Q: What does PBEsol on HSE06 geometries give for a complex of Ta incorporated on the Hf sublattice and C incorporated on the O sublattice (Ta_Hf–C_O) in hafnia in Pca2₁, orthorhombic (charge 0, spin 1/2, on the O site with 3 Hf at a mean 2.10 Å, about C1 symmetry, nucleus: Hf with 6 O at 2.04 to 2.27 Å and 1 C at 2.24 Å, 2.24 Å from the atom with the most spin) (remark: hardly checked against measurements for such a metal; this charge is never the stable one; the electron may be partly the host's own; the isotropic part lacks core polarization)?
A: The ¹⁷⁷Hf Fermi contact hyperfine interaction is -8.21 MHz and the ¹⁷⁷Hf anisotropic hyperfine parameter b (A∥ = a + 2b) is 0.92 MHz.